First-principles data

2H-AlN, Si_Al-Ge_Al pair, charge +1, spin 1/2, about Cs symmetry, nucleus: N with 3 Al at 1.90 to 1.91 Å and 1 Ge at 1.93 Å, 1.93 Å from the atom with the most spin, mean of 2 alike by r²SCAN on HSE06 geometries (remark: this charge is never the stable one) => ¹⁴N NQCC 1.73 MHz, integrated spin magnetization in the atom's Voronoi volume 0.058 electrons